First-principles data

At the GGA-PBEsol level, In2CrO6 (space group P-31m) (remark: without LO-TO splitting) shows a highest-frequency Γ mode without LO–TO splitting of 736 cm^-1.

According to HSE, lanthanum oxytelluride (space group #139) (biaxially strained by +2% in the (001) plane, cell otherwise fixed) has a calculated Eg^dir of 3.040 eV.